First-principles data

hexagonal ordered IrSn0.5Ge0.5 (P-6m2, hexagonal) (1 + 1 superlattice) was studied in WC, where its reflectance (589 nm) equals 62.33 %, its refractive index at 589 nm equals 1.911, its 589 nm extinction coefficient equals 3.438, its refractive index at 193 nm equals 1.592 and its 193 nm extinction coefficient equals 2.608. HfNbMn2 (P4/mmm) was studied in GGA-PBEsol, where its reflectance (589 nm) equals 61.35 % and its refractive index at 193 nm equals 1.099. Within GGA-PBEsol, orthorhombic Sr2CdSi (Amm2, orthorhombic) is found to have a reflectance (589 nm) of 42.08 %, a refractive index at 589 nm of 2.538, a 589 nm extinction coefficient of 2.238, a refractive index at 193 nm of 0.914 and a 193 nm extinction coefficient of 1.527. hexagonal NbMoRu2Co2 (P-6m2, hexagonal) (1 + 1 superlattice) was studied in GGA-PBEsol, where its reflectance (589 nm) equals 67.65 % and its refractive index at 193 nm equals 0.919. Within AM05, tetragonal Sc2Ti2GaGe (P4mm, tetragonal) (1 + 1 superlattice) is found to have a reflectance (589 nm) of 52.42 %, a refractive index at 589 nm of 2.810, a 589 nm extinction coefficient of 3.018, a refractive index at 193 nm of 1.595 and a 193 nm extinction coefficient of 2.671. tetragonal ZrTa2N (P4/nmm, tetragonal) was studied in BEEF-vdW, where its reflectance (589 nm) equals 54.74 %, its refractive index at 589 nm equals 2.616, its 589 nm extinction coefficient equals 3.169, its refractive index at 193 nm equals 1.643 and its 193 nm extinction coefficient equals 2.469. Within r²SCAN, tetragonal CuIn2AsS2 (I-4m2, tetragonal) is found to have a reflectance (589 nm) of 26.26 %, a refractive index at 589 nm of 3.018, a 589 nm extinction coefficient of 0.474, a refractive index at 193 nm of 1.720 and a 193 nm extinction coefficient of 2.301. Within GGA-PBEsol, CeZrS4 (P4/mmm) (1 + 1 superlattice) is found to have a reflectance (589 nm) of 43.51 %, a refractive index at 589 nm of 2.984, a 589 nm extinction coefficient of 2.293, a refractive index at 193 nm of 2.047 and a 193 nm extinction coefficient of 1.902. cubic PtAg3 (Pm-3m, cubic) was studied in GGA-PBEsol, where its reflectance (589 nm) equals 60.36 %, its refractive index at 589 nm equals 1.954, its 589 nm extinction coefficient equals 3.316 and its 193 nm extinction coefficient equals 1.351. cubic W6SnPb (Pm-3, cubic) (1 + 1 superlattice) was studied in GGA-PBEsol, where its reflectance (589 nm) equals 54.36 %, its refractive index at 589 nm equals 4.195, its refractive index at 193 nm equals 1.820 and its 193 nm extinction coefficient equals 2.220. tetragonal NbZn2Tl (P4/mmm, tetragonal) was studied in MGGAC, where its reflectance (589 nm) equals 47.01 %, its refractive index at 589 nm equals 3.859, its 589 nm extinction coefficient equals 2.349, its refractive index at 193 nm equals 1.240 and its 193 nm extinction coefficient equals 3.120. Sr4Ag4AsPBi2 (P3m1) (1 + 1 superlattice) was studied in r²SCAN, where its reflectance (589 nm) equals 44.07 %, its refractive index at 589 nm equals 4.663, its 589 nm extinction coefficient equals 1.131, its refractive index at 193 nm equals 1.484 and its 193 nm extinction coefficient equals 1.662. Within r2SCAN+rVV10, monoclinic MnPtSe2S2 (P2/m, monoclinic) (4 + 4 superlattice) (remark: doubtful: the k-mesh, or the interpolation on it, may be too coarse) is found to have a reflectance (589 nm) of 43.32 %, a refractive index at 589 nm of 3.799 and a 589 nm extinction coefficient of 1.945. orthorhombic BaAu2AlGa (Pmm2, orthorhombic) (1 + 1 superlattice) was studied in OFR2 (remark: doubtful), where its reflectance (589 nm) equals 68.65 %, its refractive index at 589 nm equals 2.000 and its 589 nm extinction coefficient equals 4.064. Within r2SCAN-L, tetragonal AgCu2InBi2 (P-4m2, tetragonal) is found to have a reflectance (589 nm) of 69.61 %, a refractive index at 589 nm of 1.939, a 589 nm extinction coefficient of 4.109, a refractive index at 193 nm of 0.817 and a 193 nm extinction coefficient of 1.860. Within r²SCAN, tetragonal ZrPdPtGe2 (I-4m2, tetragonal) is found to have a reflectance (589 nm) of 50.86 %, a refractive index at 589 nm of 2.981, a 589 nm extinction coefficient of 2.901, a refractive index at 193 nm of 1.865 and a 193 nm extinction coefficient of 2.015. Within GGA-PBEsol, hexagonal CrC (P63/mmc, hexagonal) is found to have a reflectance (589 nm) of 54.20 %, a refractive index at 589 nm of 3.456, a refractive index at 193 nm of 2.151 and a 193 nm extinction coefficient of 2.757. tetragonal ScTiGa (P4/nmm, tetragonal) was studied in GGA-PBEsol, where its reflectance (589 nm) equals 49.76 %, its refractive index at 589 nm equals 2.635, its 589 nm extinction coefficient equals 2.787, its refractive index at 193 nm equals 1.948 and its 193 nm extinction coefficient equals 2.429. tetragonal NaNbO3 (P4mm, tetragonal) was studied in GGA-PBEsol, where its reflectance (589 nm) equals 19.76 %, its refractive index at 589 nm equals 2.600, its 589 nm extinction coefficient equals 0.000, its refractive index at 193 nm equals 1.092 and its 193 nm extinction coefficient equals 0.940. MoMnFeGa (F-43m) was studied in OFR2, where its reflectance (589 nm) equals 64.78 %, its refractive index at 589 nm equals 5.875, its 589 nm extinction coefficient equals 4.412, its refractive index at 193 nm equals 1.533 and its 193 nm extinction coefficient equals 2.053. orthorhombic HfZrRh2Pd2Ag2 (Pmmm, orthorhombic) (1 + 1 superlattice) was studied in WC, where its reflectance (589 nm) equals 61.87 %, its refractive index at 589 nm equals 5.698, its 589 nm extinction coefficient equals 3.861, its refractive index at 193 nm equals 1.221 and its 193 nm extinction coefficient equals 2.021. Within GGA-PBEsol, cubic MgTiIrZn (F-43m, cubic) is found to have a reflectance (589 nm) of 57.73 %, a refractive index at 589 nm of 3.316, a 589 nm extinction coefficient of 3.571, a refractive index at 193 nm of 1.093 and a 193 nm extinction coefficient of 2.054. Within revTPSS, hexagonal IrGe (P63/mmc, hexagonal) is found to have a reflectance (589 nm) of 65.20 %, a refractive index at 589 nm of 2.061, a 589 nm extinction coefficient of 3.785, a refractive index at 193 nm of 2.270 and a 193 nm extinction coefficient of 2.752.